DFT results

GGA-PBEsol predicts that θ-CuAl2 (211) twin boundary with Ru replacing Al (1.36 solute atoms per nm²) (remark: not checked against measurements; may include another fault beside the boundary) has a segregation energy from the same sort of site in bulk CuAl2 (negative if bound) at the most stable site of -1.03 eV.